When an O atom (neighbours Zn at 1.91 Å (which has 4 O), Zn at 2.04 Å (5 O), Zn at 2.06 Å (4 O), In at 2.14 Å (6 O)) in amorphous InGaZnO4 of low density (5.53 g/cm³) (defect-free, quenched sample 1) is calculated with LAK ΔSCF on r²SCAN geometries (remark: not checked against measurements; a learned potential made the glass), the oxygen 1s core-level binding energy minus its mean value in the film without defects is 0.17 eV.